Computed values

crystal & system & method & remark & result \\
\hline
HfF4(100) & ligand transfer F* + SiCl2(CH3)2 → Cl* + SiFCl(CH3)2, which hands Cl to a top Hf atom (originally bonded to 6 F), 1.52 nm² cell & r²SCAN+rVV10 & - & zero-point correction to the activation barrier (from the adsorbed state) 0.00 eV; zero-point correction to the transition-state energy (relative to the separated reactants) 0.03 eV; zero-point correction to the adsorption energy before reaction 0.04 eV; zero-point correction to the reaction energy (from the separated reactants to the separated products) 0.01 eV \\
Ru(0001) with 8.9×10¹⁴ F/cm² on its terrace & etch step *RuO + *F → RuOF(g) (the Ru is an adatom, and takes F from the terrace), 1.01 nm² slab cell & r²SCAN+rVV10 & a structure isn't fully relaxed & zero-point correction to the activation barrier (from the start of the path) -0.01 eV \\